First-principles data

crystal  space group  system  method  volume [Å³/atom]
cubic ordered Cd0.75Zn0.25S  No. 215  +0.5% biaxial strain in the (001) plane  PET-OMat-S (machine-learned potential)  25